{"formula": "InAl5As3P3", "sg": "P3m1", "xc": "SOGGA11-X", "calculated smallest direct gap [eV]": 3.878}